Relaxed structures from a DFT study of Ga on Si's site at the Si core of the basal 90° Shockley partial in SiC (P63mc)

They can include metastable forms and reference structures, such as a clean host or a free molecule. Learned potentials proposed many of the starting structures, and made any amorphous part.

The defect in the dipole's cell (C448GaSi447, net moment 1 μB), relaxed in r2SCAN:
896
Lattice="19.5304 -20.1947 -1.4829 17.7455 20.1947 1.5496 0 0 12.3107" pbc="T T T"
C 7.011 -2.978 -0.084
Si 5.333 -2.253 -0.104
C 19.102 -17.97 -0.034
Si 20.901 -17.345 -0.035
C 20.983 -15.452 -0.011
C 15.689 -15.424 -0.013
Si 17.463 -14.801 -0.008
Si 22.776 -14.827 -0.005
C 17.499 -12.908 0.014
C 22.814 -12.922 0.022
Si 15.737 -12.274 0.015
Si 21.041 -12.286 0.02
Si 26.389 -12.315 0.044
C 10.428 -10.413 0.025
C 15.735 -10.396 0.034
C 21.051 -10.392 0.04
Si 13.963 -9.777 0.034
Si 19.272 -9.76 0.041
Si 24.619 -9.748 0.048
C 8.648 -7.949 0.006
Si 10.42 -7.354 0.038
C 31.818 -5.321 0.028
Si 6.935 -4.851 -0.033
Si 28.179 -4.583 0.031
C 33.746 -2.813 -0.003
C 28.175 -2.609 -0.004
Si 31.979 -2.157 -0.017
C 26.399 -10.398 0.05
C 13.94 -7.899 0.052
C 19.249 -7.864 0.06
C 24.616 -7.833 0.063
C 29.976 -7.831 0.051
Si 15.696 -7.258 0.061
Si 21.022 -7.231 0.065
Si 26.401 -7.178 0.064
C 10.412 -5.506 0.062
C 15.643 -5.375 0.085
C 20.965 -5.34 0.087
C 26.386 -5.264 0.079
Si 12.139 -4.818 0.085
Si 17.392 -4.727 0.09
Si 22.736 -4.692 0.09
C 12.083 -2.933 0.133
C 17.276 -2.835 0.113
C 22.605 -2.797 0.126
Si 15.482 -2.219 0.124
Si 20.791 -2.19 0.119
Si 26.208 -2.087 0.126
C 20.583 -0.303 0.133
Si 18.774 0.323 0.125
Si 10.32 -2.406 0.157
C 15.256 -0.334 0.152
Si 13.428 0.278 0.198
Si 24.052 0.372 0.193
C 25.847 -0.215 0.3
C 9.897 -0.573 0.452
C 8.309 -0.558 1.1
C 29.624 -0.197 1.313
C 4.437 -2.874 1.447
Si 7.89 -2.39 1.441
C 2.929 -0.318 1.411
Si 4.758 0.293 1.364
Si 31.412 0.384 1.433
C 4.937 2.184 1.429
Si 6.778 2.768 1.437
Si 18.245 -17.333 1.508
C 23.656 -15.472 1.53
C 18.327 -15.442 1.528
Si 14.833 -14.775 1.529
Si 20.11 -14.812 1.532
Si 7.766 -7.348 1.538
C 7.779 -5.493 1.521
C 31.003 -2.761 1.53
Si 2.713 -2.213 1.45
Si 34.674 -2.188 1.527
Si 29.207 -2.059 1.497
C 34.88 -0.292 1.493
Si 36.683 0.333 1.502
C 31.588 2.274 1.504
Si 33.361 2.882 1.515
Si 28.166 3.025 1.533
C 6.819 4.675 1.493
C 28.179 4.873 1.544
Si 29.948 5.455 1.542
C 12.208 9.775 1.55
Si 10.43 10.435 1.543
C 15.801 12.309 1.529
C 21.099 12.285 1.533
Si 17.584 12.931 1.527
Si 22.871 12.889 1.535
Si 12.243 12.971 1.528
C 17.645 14.825 1.505
C 22.908 14.765 1.511
Si 14.102 15.482 1.504
Si 19.435 15.452 1.5
C 19.555 17.35 1.469
Si 17.812 17.995 1.47
C 14.856 -12.893 1.55
C 20.15 -12.914 1.555
C 25.487 -12.947 1.576
Si 13.092 -12.269 1.552
Si 18.383 -12.282 1.556
Si 23.712 -12.295 1.566
C 13.087 -10.404 1.569
C 18.388 -10.394 1.575
C 23.725 -10.391 1.582
Si 11.313 -9.804 1.567
Si 16.613 -9.764 1.577
Si 21.942 -9.754 1.582
Si 27.291 -9.749 1.593
C 11.301 -7.943 1.578
C 16.587 -7.875 1.597
C 21.927 -7.851 1.601
C 27.297 -7.823 1.599
Si 13.054 -7.296 1.593
Si 18.352 -7.242 1.602
Si 23.708 -7.208 1.604
Si 29.08 -7.175 1.587
C 13.018 -5.423 1.62
C 18.293 -5.355 1.625
C 23.665 -5.309 1.624
C 29.095 -5.24 1.575
Si 9.542 -4.916 1.602
Si 14.752 -4.751 1.629
Si 20.052 -4.714 1.629
Si 30.925 -4.664 1.562
Si 25.448 -4.644 1.626
C 10.511 2.085 1.648
C 15.939 2.202 1.649
C 21.249 2.231 1.645
C 26.431 2.395 1.641
Si 12.305 2.769 1.647
Si 17.702 2.837 1.639
Si 22.984 2.88 1.644
C 12.237 4.671 1.604
C 17.615 4.726 1.61
C 22.92 4.765 1.611
Si 8.627 5.287 1.56
Si 14.021 5.331 1.603
Si 19.379 5.366 1.606
Si 24.659 5.441 1.599
C 8.636 7.218 1.554
C 13.993 7.238 1.578
C 19.34 7.259 1.583
C 24.641 7.308 1.58
C 29.954 7.323 1.561
Si 12.204 7.863 1.569
Si 17.558 7.88 1.578
Si 22.867 7.899 1.58
Si 28.18 7.926 1.565
C 17.551 9.771 1.556
C 22.856 9.77 1.563
Si 15.776 10.407 1.55
Si 21.088 10.399 1.556
Si 26.397 10.384 1.566
C 9.557 -3.086 1.667
C 14.65 -2.859 1.661
C 19.928 -2.82 1.654
C 25.352 -2.743 1.676
Si 12.867 -2.26 1.681
Si 18.124 -2.202 1.655
Si 23.485 -2.161 1.664
C 17.922 -0.316 1.667
C 23.219 -0.278 1.715
Si 16.108 0.309 1.681
Si 21.42 0.338 1.678
C 12.578 -0.377 1.764
Si 10.706 0.186 1.892
Si 26.621 0.547 1.88
Si 7.492 0.208 2.747
Si 28.829 0.546 2.811
C 5.619 -0.359 2.875
C 19.1 -17.97 3.045
Si 20.9 -17.346 3.043
Si 6.935 -4.851 3.045
C 7.011 -2.978 2.993
Si 5.333 -2.253 2.974
C 32.236 -0.265 2.984
Si 2.071 0.321 2.96
Si 34.034 0.348 3.026
C 7.685 2.105 2.967
C 2.239 2.213 2.982
C 29.009 2.394 3.047
Si 4.055 2.826 2.976
Si 30.767 2.944 3.048
Si 5.93 5.332 3.033
C 14.979 14.839 3.045
C 20.29 14.808 3.044
Si 22.07 15.423 3.041
Si 16.78 15.464 3.04
C 16.899 17.363 3.016
C 20.982 -15.452 3.067
C 15.688 -15.425 3.065
Si 17.462 -14.801 3.069
Si 22.776 -14.827 3.073
C 17.498 -12.908 3.091
C 22.814 -12.923 3.099
Si 15.736 -12.275 3.092
Si 21.041 -12.286 3.098
Si 26.388 -12.316 3.122
C 10.428 -10.413 3.103
C 15.735 -10.396 3.111
C 21.051 -10.392 3.117
C 26.399 -10.399 3.128
Si 13.963 -9.777 3.112
Si 19.272 -9.76 3.118
Si 24.619 -9.748 3.125
C 8.648 -7.949 3.083
C 13.94 -7.899 3.13
C 19.249 -7.864 3.138
C 24.615 -7.832 3.14
C 29.975 -7.829 3.127
Si 10.42 -7.354 3.116
Si 15.696 -7.258 3.138
Si 21.022 -7.23 3.143
Si 26.4 -7.18 3.141
C 10.412 -5.506 3.14
C 31.815 -5.32 3.103
Si 28.179 -4.581 3.11
C 33.738 -2.813 3.07
C 28.171 -2.604 3.076
Si 31.968 -2.156 3.056
C 34.205 2.239 3.051
Si 9.545 2.692 3.139
C 9.528 4.625 3.118
C 14.936 4.709 3.148
C 25.544 4.838 3.136
C 30.812 4.817 3.075
Si 11.321 5.296 3.132
Si 16.71 5.353 3.144
Si 22.028 5.385 3.145
Si 27.298 5.471 3.093
C 11.311 7.218 3.11
C 16.672 7.251 3.12
C 21.995 7.271 3.122
C 27.294 7.33 3.102
Si 9.53 7.864 3.094
Si 14.885 7.872 3.114
Si 20.219 7.885 3.119
Si 25.519 7.918 3.114
C 9.537 9.785 3.082
C 14.883 9.771 3.092
C 20.207 9.769 3.098
C 25.511 9.777 3.107
Si 13.105 10.414 3.086
Si 18.438 10.404 3.092
Si 23.737 10.389 3.099
C 13.129 12.326 3.069
C 18.458 12.3 3.069
C 23.739 12.262 3.079
Si 14.921 12.942 3.065
Si 20.234 12.92 3.068
C 15.643 -5.375 3.163
C 20.967 -5.339 3.164
C 26.384 -5.26 3.154
Si 12.139 -4.817 3.163
Si 17.391 -4.727 3.168
Si 22.737 -4.693 3.169
C 12.083 -2.933 3.21
C 17.274 -2.835 3.192
C 22.616 -2.799 3.199
Si 10.32 -2.406 3.234
Si 15.48 -2.219 3.202
Si 20.79 -2.189 3.194
Si 26.222 -2.079 3.203
C 15.256 -0.333 3.229
C 20.576 -0.303 3.213
Si 18.77 0.322 3.205
C 13.246 2.17 3.199
C 18.606 2.215 3.182
C 23.865 2.263 3.188
Si 15.02 2.817 3.183
Si 20.356 2.852 3.178
Si 25.566 2.976 3.172
C 20.275 4.739 3.15
Si 13.428 0.279 3.276
Si 24.043 0.37 3.266
C 25.837 -0.218 3.37
C 9.897 -0.573 3.53
C 8.309 -0.558 4.178
C 29.618 -0.201 4.385
Si 4.759 0.293 4.442
C 4.437 -2.875 4.525
Si 7.89 -2.39 4.519
Si 2.714 -2.213 4.528
C 2.93 -0.318 4.489
Si 31.405 0.384 4.504
C 4.937 2.183 4.506
Si 6.778 2.768 4.515
C 19.556 17.35 4.547
Si 17.813 17.995 4.548
C 18.003 19.892 4.524
Si 18.242 -17.333 4.586
C 23.656 -15.472 4.608
C 18.326 -15.442 4.605
Si 14.832 -14.776 4.606
Si 20.109 -14.812 4.609
C 14.856 -12.894 4.628
C 20.15 -12.914 4.632
Si 13.091 -12.27 4.63
Si 18.383 -12.283 4.633
Si 23.712 -12.295 4.644
C 13.087 -10.405 4.646
Si 11.313 -9.804 4.644
Si 7.767 -7.348 4.616
C 7.779 -5.493 4.599
C 29.095 -5.242 4.65
Si 30.924 -4.666 4.638
C 31 -2.763 4.606
Si 34.671 -2.188 4.602
Si 29.205 -2.064 4.58
C 34.87 -0.292 4.573
Si 36.679 0.333 4.581
C 31.585 2.273 4.579
Si 33.359 2.882 4.59
Si 28.165 3.025 4.601
C 6.819 4.675 4.571
C 28.178 4.871 4.62
Si 8.627 5.286 4.638
Si 29.948 5.454 4.617
C 8.636 7.217 4.632
C 29.954 7.322 4.638
Si 12.204 7.863 4.647
Si 28.18 7.925 4.642
C 12.207 9.775 4.627
C 17.551 9.771 4.634
C 22.856 9.769 4.64
Si 10.43 10.435 4.62
Si 15.777 10.406 4.628
Si 21.088 10.399 4.633
Si 26.397 10.383 4.644
C 15.801 12.309 4.607
C 21.1 12.285 4.611
Si 17.585 12.931 4.604
Si 22.871 12.889 4.613
Si 12.243 12.971 4.604
C 17.646 14.824 4.583
C 22.908 14.765 4.588
Si 14.1 15.482 4.58
Si 19.436 15.452 4.578
C 25.487 -12.947 4.654
C 18.387 -10.395 4.653
C 23.724 -10.391 4.66
Si 16.613 -9.764 4.654
Si 21.942 -9.755 4.66
Si 27.291 -9.75 4.67
C 11.302 -7.943 4.655
C 16.587 -7.875 4.674
C 21.927 -7.852 4.678
C 27.297 -7.825 4.675
Si 13.054 -7.296 4.671
Si 18.351 -7.243 4.68
Si 23.707 -7.21 4.683
Si 29.08 -7.176 4.664
C 13.018 -5.423 4.697
C 18.293 -5.355 4.702
C 23.664 -5.31 4.702
Si 9.542 -4.916 4.68
Si 14.752 -4.751 4.707
Si 20.052 -4.714 4.707
Si 25.447 -4.648 4.703
C 9.557 -3.086 4.744
C 14.651 -2.859 4.739
C 19.928 -2.821 4.729
C 25.352 -2.746 4.725
Si 18.123 -2.202 4.731
Si 23.484 -2.163 4.742
C 17.921 -0.316 4.747
C 10.511 2.085 4.726
C 15.939 2.202 4.727
C 21.249 2.23 4.722
C 26.429 2.395 4.71
Si 12.305 2.769 4.725
Si 17.702 2.837 4.717
Si 22.984 2.881 4.719
C 12.238 4.671 4.681
C 17.615 4.726 4.689
C 22.92 4.765 4.687
Si 14.021 5.331 4.681
Si 19.379 5.366 4.685
Si 24.661 5.437 4.673
C 13.993 7.238 4.656
C 19.34 7.259 4.661
C 24.642 7.306 4.656
Si 17.558 7.879 4.656
Si 22.868 7.898 4.657
Si 12.867 -2.26 4.759
C 12.578 -0.377 4.841
C 23.216 -0.279 4.791
Si 16.108 0.309 4.76
Si 21.416 0.338 4.756
Si 26.611 0.548 4.938
Si 10.706 0.186 4.97
Si 7.492 0.208 5.825
Si 28.815 0.549 5.867
C 5.619 -0.359 5.952
Si 2.072 0.321 6.037
C 7.685 2.105 6.045
C 19.1 -17.97 6.121
Si 20.9 -17.346 6.12
C 20.982 -15.452 6.144
C 15.685 -15.425 6.143
Si 17.462 -14.801 6.147
Si 6.935 -4.851 6.123
C 7.011 -2.978 6.071
C 33.74 -2.811 6.144
Si 5.333 -2.253 6.051
Si 31.97 -2.16 6.131
C 32.21 -0.264 6.069
Si 34.025 0.35 6.108
C 2.239 2.212 6.059
C 34.199 2.239 6.13
C 29.007 2.391 6.119
Si 4.055 2.826 6.054
Si 30.765 2.945 6.12
Si 5.93 5.332 6.111
C 13.129 12.326 6.145
C 18.458 12.3 6.147
Si 14.921 12.943 6.142
Si 20.234 12.919 6.146
C 14.978 14.84 6.122
C 20.29 14.808 6.122
Si 22.07 15.423 6.118
Si 16.779 15.465 6.117
C 16.897 17.364 6.091
Si 22.776 -14.827 6.151
C 17.498 -12.909 6.169
C 22.814 -12.923 6.177
Si 15.736 -12.275 6.17
Si 21.041 -12.287 6.175
Si 26.389 -12.315 6.2
C 10.429 -10.413 6.18
C 15.735 -10.397 6.189
C 21.051 -10.393 6.194
C 26.399 -10.399 6.206
Si 13.963 -9.777 6.189
Si 19.272 -9.76 6.196
Si 24.619 -9.749 6.203
C 8.648 -7.95 6.161
C 13.94 -7.899 6.207
C 19.248 -7.865 6.215
C 24.615 -7.835 6.218
C 29.976 -7.833 6.202
Si 10.42 -7.355 6.193
Si 15.696 -7.258 6.216
Si 21.022 -7.232 6.221
Si 26.4 -7.182 6.218
C 10.412 -5.506 6.217
C 15.643 -5.375 6.241
C 20.965 -5.341 6.241
C 26.385 -5.269 6.227
C 31.816 -5.321 6.179
Si 12.139 -4.818 6.24
Si 17.392 -4.727 6.246
Si 22.735 -4.694 6.25
Si 28.178 -4.589 6.189
C 28.17 -2.615 6.156
Si 9.545 2.692 6.216
Si 25.567 2.982 6.239
C 9.528 4.625 6.196
C 14.936 4.709 6.226
C 20.276 4.738 6.228
C 25.545 4.839 6.213
C 30.811 4.817 6.151
Si 11.321 5.295 6.21
Si 16.71 5.353 6.222
Si 22.029 5.386 6.222
Si 27.301 5.47 6.17
C 11.311 7.218 6.187
C 16.672 7.251 6.198
C 21.996 7.271 6.199
C 27.295 7.329 6.18
Si 9.53 7.863 6.171
Si 14.885 7.872 6.192
Si 20.219 7.885 6.196
Si 25.519 7.916 6.191
C 9.537 9.784 6.159
C 14.883 9.771 6.17
C 20.207 9.769 6.176
C 25.511 9.776 6.184
Si 13.105 10.414 6.163
Si 18.438 10.404 6.169
Si 23.737 10.388 6.176
C 23.739 12.261 6.157
C 12.083 -2.933 6.288
C 17.276 -2.835 6.27
C 22.605 -2.798 6.272
Si 10.32 -2.406 6.312
Si 15.481 -2.219 6.28
Si 20.79 -2.19 6.27
Si 26.207 -2.102 6.28
C 15.256 -0.334 6.308
C 20.58 -0.303 6.294
Si 18.772 0.322 6.284
Si 24.032 0.374 6.34
C 13.246 2.17 6.277
C 18.607 2.215 6.26
C 23.867 2.266 6.266
Si 15.02 2.817 6.261
Si 20.357 2.851 6.257
C 25.836 -0.221 6.436
Si 13.428 0.278 6.354
C 9.897 -0.573 6.608
C 8.309 -0.558 7.255
C 29.538 -0.2 7.477
Si 4.759 0.293 7.519
C 4.437 -2.875 7.602
Si 7.89 -2.39 7.597
Si 2.713 -2.213 7.605
C 2.93 -0.318 7.566
C 34.873 -0.292 7.647
Si 31.395 0.398 7.595
C 4.937 2.183 7.584
Si 6.778 2.768 7.593
C 6.82 4.675 7.649
C 19.555 17.35 7.624
Si 17.811 17.995 7.625
C 18.004 19.891 7.6
Si 18.243 -17.333 7.663
C 23.656 -15.472 7.686
C 18.326 -15.442 7.683
Si 14.832 -14.776 7.686
Si 20.11 -14.812 7.687
C 14.855 -12.895 7.706
C 20.15 -12.914 7.71
C 25.488 -12.947 7.731
Si 13.092 -12.269 7.708
Si 18.383 -12.283 7.711
Si 23.712 -12.295 7.722
C 13.087 -10.404 7.724
C 18.387 -10.395 7.73
C 23.724 -10.391 7.738
Si 11.313 -9.804 7.722
Si 16.613 -9.764 7.732
Si 21.941 -9.756 7.738
Si 27.291 -9.748 7.748
C 11.302 -7.943 7.733
Si 7.767 -7.348 7.693
Si 13.054 -7.296 7.748
Si 29.082 -7.178 7.74
C 7.779 -5.493 7.676
C 29.1 -5.254 7.723
Si 30.926 -4.666 7.713
C 25.302 -2.784 7.737
C 31.017 -2.758 7.673
Si 34.67 -2.188 7.68
Si 29.215 -2.094 7.665
Si 36.681 0.333 7.656
C 31.575 2.278 7.66
Si 33.358 2.884 7.67
Si 28.17 3.022 7.676
C 28.18 4.867 7.699
Si 8.627 5.286 7.716
Si 29.948 5.453 7.695
C 8.636 7.217 7.709
C 13.993 7.238 7.733
C 19.34 7.259 7.738
C 24.643 7.305 7.734
C 29.954 7.321 7.716
Si 12.204 7.862 7.724
Si 17.558 7.88 7.733
Si 22.868 7.897 7.735
Si 28.18 7.925 7.719
C 12.208 9.775 7.705
C 17.551 9.771 7.712
C 22.856 9.769 7.718
Si 10.43 10.434 7.696
Si 15.776 10.407 7.705
Si 21.088 10.398 7.711
Si 26.397 10.383 7.721
C 15.801 12.309 7.684
C 21.1 12.285 7.689
Si 17.584 12.932 7.682
Si 22.871 12.889 7.69
Si 12.242 12.97 7.681
C 17.645 14.825 7.66
C 22.908 14.765 7.666
Si 14.1 15.483 7.656
Si 19.435 15.452 7.655
C 16.587 -7.875 7.752
C 21.925 -7.856 7.756
C 27.297 -7.822 7.754
Si 18.351 -7.243 7.757
Si 23.704 -7.213 7.761
C 13.018 -5.423 7.775
C 18.293 -5.356 7.78
C 23.658 -5.323 7.78
Si 9.542 -4.916 7.758
Si 14.752 -4.752 7.784
Si 20.053 -4.715 7.785
Si 25.437 -4.645 7.772
C 9.557 -3.086 7.822
C 14.651 -2.859 7.817
C 19.933 -2.821 7.809
Si 12.868 -2.26 7.837
Si 18.127 -2.203 7.81
Si 23.499 -2.174 7.812
C 17.922 -0.316 7.825
Si 16.108 0.308 7.837
Si 21.427 0.336 7.837
C 10.511 2.085 7.804
C 15.94 2.202 7.805
C 21.252 2.23 7.8
C 26.437 2.399 7.78
Si 12.305 2.769 7.803
Si 17.702 2.837 7.795
Si 22.985 2.886 7.798
C 12.237 4.671 7.759
C 17.616 4.726 7.766
C 22.921 4.768 7.764
Si 14.021 5.331 7.758
Si 19.379 5.366 7.762
Si 24.663 5.436 7.752
C 12.578 -0.377 7.919
C 23.236 -0.278 7.875
Si 10.706 0.186 8.047
Si 26.536 0.568 7.983
Si 7.492 0.208 8.902
C 5.619 -0.359 9.03
Si 28.889 0.555 9.03
C 7.011 -2.978 9.149
Si 5.333 -2.253 9.129
C 32.222 -0.264 9.138
Si 2.072 0.321 9.114
C 7.685 2.105 9.122
C 2.239 2.212 9.137
Si 4.055 2.826 9.131
C 19.101 -17.97 9.198
Si 20.901 -17.345 9.197
C 20.982 -15.452 9.222
C 15.688 -15.424 9.221
Si 17.463 -14.801 9.225
Si 22.776 -14.827 9.228
C 17.498 -12.908 9.246
Si 15.736 -12.275 9.248
C 8.648 -7.949 9.239
Si 6.934 -4.851 9.2
C 33.74 -2.811 9.225
C 28.303 -2.662 9.225
Si 31.97 -2.159 9.211
Si 34.032 0.349 9.179
C 34.2 2.239 9.206
C 28.993 2.39 9.211
Si 30.767 2.947 9.21
C 30.807 4.816 9.232
Si 5.93 5.332 9.189
Si 27.302 5.471 9.249
Si 9.53 7.864 9.249
C 9.537 9.786 9.237
C 14.883 9.771 9.248
Si 13.105 10.415 9.241
Si 18.438 10.404 9.247
C 13.128 12.327 9.223
C 18.458 12.3 9.225
C 23.739 12.261 9.234
Si 14.92 12.943 9.22
Si 20.234 12.919 9.223
C 14.977 14.841 9.199
C 20.289 14.808 9.199
Si 22.07 15.423 9.196
Si 16.779 15.465 9.195
C 16.896 17.364 9.169
C 22.814 -12.923 9.255
Si 21.041 -12.287 9.253
Si 26.389 -12.315 9.278
C 10.429 -10.413 9.258
C 15.735 -10.396 9.266
C 21.051 -10.394 9.272
C 26.399 -10.399 9.283
Si 13.963 -9.777 9.267
Si 19.272 -9.76 9.274
Si 24.62 -9.747 9.281
C 13.94 -7.899 9.285
C 19.248 -7.865 9.293
C 24.616 -7.833 9.296
C 29.975 -7.83 9.282
Si 10.42 -7.354 9.271
Si 15.696 -7.258 9.294
Si 21.022 -7.232 9.298
Si 26.4 -7.168 9.297
C 10.412 -5.506 9.295
C 15.643 -5.375 9.318
C 20.965 -5.341 9.319
C 31.815 -5.318 9.258
C 26.386 -5.248 9.309
Si 12.139 -4.818 9.318
Si 17.392 -4.728 9.323
Si 22.739 -4.697 9.325
Si 28.201 -4.584 9.265
C 17.276 -2.835 9.347
Si 20.8 -2.192 9.35
C 18.608 2.215 9.338
C 23.865 2.28 9.343
Si 9.545 2.692 9.294
Si 15.02 2.817 9.339
Si 20.359 2.852 9.334
Si 25.573 2.977 9.34
C 9.528 4.625 9.273
C 14.936 4.709 9.304
C 20.277 4.739 9.306
C 25.549 4.836 9.29
Si 11.321 5.296 9.288
Si 16.71 5.353 9.3
Si 22.03 5.386 9.3
C 11.311 7.219 9.265
C 16.672 7.252 9.275
C 21.996 7.271 9.277
C 27.296 7.33 9.256
Si 14.885 7.872 9.269
Si 20.219 7.885 9.274
Si 25.52 7.917 9.268
C 20.207 9.769 9.253
C 25.511 9.776 9.262
Si 23.737 10.388 9.254
C 12.083 -2.933 9.366
C 22.623 -2.801 9.354
Si 10.32 -2.406 9.39
Si 15.482 -2.219 9.357
Ga 26.284 -2.101 9.355
C 15.256 -0.334 9.385
C 20.583 -0.304 9.369
Si 13.428 0.278 9.431
Si 18.774 0.322 9.361
Si 24.063 0.398 9.422
C 13.246 2.17 9.354
C 25.903 -0.111 9.541
C 9.897 -0.573 9.685
C 8.309 -0.558 10.333
C 2.93 -0.318 10.644
C 29.621 -0.205 10.563
Si 4.759 0.293 10.597
Si 18.245 -17.332 10.74
C 4.437 -2.875 10.68
Si 7.89 -2.39 10.674
Si 2.713 -2.213 10.683
Si 29.233 -2.085 10.731
C 34.876 -0.292 10.722
Si 36.682 0.333 10.733
Si 31.421 0.388 10.676
C 4.937 2.183 10.662
C 31.584 2.276 10.738
Si 6.778 2.768 10.67
Si 33.361 2.884 10.749
C 6.82 4.675 10.726
C 17.645 14.825 10.738
C 22.908 14.765 10.744
Si 14.1 15.483 10.735
Si 19.435 15.452 10.733
C 19.555 17.35 10.701
Si 17.811 17.995 10.702
C 18.004 19.891 10.676
C 23.656 -15.472 10.763
C 18.327 -15.441 10.761
Si 14.834 -14.774 10.764
Si 20.11 -14.812 10.765
C 14.857 -12.893 10.784
C 20.15 -12.914 10.788
C 25.488 -12.947 10.809
Si 13.092 -12.268 10.786
Si 18.383 -12.282 10.789
Si 23.712 -12.295 10.799
C 13.088 -10.404 10.802
C 18.387 -10.395 10.808
C 23.725 -10.391 10.815
Si 11.313 -9.804 10.8
Si 16.613 -9.764 10.81
Si 21.942 -9.756 10.815
Si 27.291 -9.747 10.825
C 11.302 -7.943 10.81
C 16.587 -7.875 10.83
C 21.926 -7.855 10.834
C 27.297 -7.821 10.832
Si 7.766 -7.348 10.771
Si 13.054 -7.296 10.826
Si 18.352 -7.243 10.835
Si 23.705 -7.211 10.837
Si 29.082 -7.176 10.823
C 7.779 -5.493 10.754
C 29.101 -5.251 10.812
Si 9.542 -4.916 10.835
Si 30.929 -4.666 10.798
C 31.026 -2.764 10.775
Si 34.672 -2.188 10.759
Si 28.163 3.035 10.781
C 12.237 4.671 10.837
C 17.616 4.726 10.843
C 22.921 4.768 10.844
C 28.181 4.878 10.779
Si 8.627 5.287 10.793
Si 14.021 5.331 10.836
Si 19.379 5.366 10.84
Si 24.663 5.437 10.831
Si 29.949 5.457 10.778
C 8.636 7.218 10.787
C 13.992 7.238 10.811
C 19.34 7.259 10.816
C 24.643 7.305 10.811
C 29.955 7.324 10.794
Si 12.204 7.863 10.802
Si 17.558 7.88 10.811
Si 22.868 7.898 10.812
Si 28.18 7.926 10.798
C 12.207 9.776 10.782
C 17.551 9.771 10.789
C 22.856 9.769 10.796
Si 10.43 10.436 10.775
Si 15.776 10.407 10.783
Si 21.088 10.399 10.789
Si 26.397 10.383 10.799
C 15.801 12.309 10.762
C 21.1 12.285 10.766
Si 17.584 12.932 10.76
Si 22.871 12.889 10.768
Si 12.241 12.972 10.759
C 13.018 -5.423 10.853
C 18.293 -5.355 10.858
C 23.66 -5.32 10.857
Si 14.752 -4.752 10.862
Si 20.053 -4.714 10.862
Si 25.438 -4.634 10.868
C 9.557 -3.086 10.9
C 14.651 -2.859 10.894
C 19.933 -2.821 10.885
Si 12.868 -2.26 10.914
Si 18.127 -2.203 10.887
Si 23.498 -2.172 10.906
C 17.923 -0.316 10.901
C 23.243 -0.279 10.944
Si 16.108 0.308 10.914
Si 21.43 0.338 10.908
C 10.51 2.085 10.881
C 15.94 2.202 10.882
C 21.253 2.231 10.877
C 26.434 2.422 10.892
Si 12.305 2.769 10.88
Si 17.702 2.837 10.872
Si 22.986 2.885 10.88
C 25.299 -2.772 10.975
C 12.578 -0.377 10.997
Si 10.706 0.186 11.125
Si 26.624 0.579 11.133
Si 7.492 0.208 11.98
C 5.619 -0.359 12.108
Si 28.833 0.553 12.065
C 32.241 -0.265 12.22
Si 2.072 0.321 12.191
C 7.685 2.105 12.2
C 2.239 2.213 12.214
Si 4.055 2.826 12.209
C 16.897 17.363 12.247
Si 34.038 0.349 12.26
C 34.205 2.239 12.284
C 29.014 2.4 12.286
Si 30.77 2.948 12.287
C 30.813 4.82 12.309
Si 5.93 5.332 12.266
Si 27.299 5.474 12.329
C 11.311 7.219 12.343
C 27.295 7.332 12.335
Si 9.53 7.865 12.327
Si 14.885 7.872 12.347
Si 25.519 7.917 12.347
C 9.537 9.786 12.315
C 14.883 9.771 12.325
C 20.207 9.769 12.331
C 25.511 9.777 12.339
Si 13.105 10.415 12.319
Si 18.438 10.404 12.325
Si 23.737 10.389 12.332
C 13.128 12.327 12.301
C 18.458 12.3 12.302
C 23.739 12.261 12.312
Si 14.92 12.943 12.297
Si 20.234 12.919 12.301
C 14.977 14.841 12.277
C 20.289 14.808 12.277
Si 22.07 15.423 12.274
Si 16.779 15.465 12.273
C 13.246 2.17 12.432
C 18.607 2.215 12.415
C 23.868 2.266 12.423
Si 9.545 2.692 12.372
Si 15.02 2.817 12.416
Si 20.358 2.851 12.411
Si 25.565 2.987 12.419
C 9.528 4.625 12.351
C 14.936 4.709 12.381
C 20.276 4.739 12.383
C 25.542 4.845 12.375
Si 11.321 5.296 12.365
Si 16.71 5.353 12.377
Si 22.029 5.386 12.379
C 16.672 7.252 12.353
C 21.996 7.271 12.355
Si 20.219 7.885 12.352
C 18.005 19.892 13.754
